DFT results

Mg3CdTe4 (space group P-43m), Rh(Mg), alloy with ordered site occupancies / r²SCAN+rVV10 (remark: this charge state isn't settled) / Bader charge on Rh for defect charge state q = +1: 0.08 e
BiSbTe3 (space group P2/m), Rh on Bi's site, an ordered alloy / r²SCAN+rVV10 / Bader charge on Rh for defect charge state q = 0: -0.01 e